Ag₂NiAl₃ intermetallic (P4/mmm, #123) | SevenNet-0 (machine-learned potential) (remark: doubtful: it relaxed to a cell whose proportions differ from the given one's by over 8%) | cell volume per atom 15.4 Å³/atom
PbGe₃O₈ (P2/m, #10) | PBEsol+U | calculated energy gap 0.43 eV
Pb6S3Se2Te (P3m1) | LDA (remark: doubtful: it includes the strain energy of another functional's geometry) | ΔEf -0.36 eV/atom
NaLiScMnSe₄ (P2/m, #10) | r2SCAN+rVV10 (remark: doubtful: it includes the strain energy of another functional's geometry) | ΔEf -1.40 eV/atom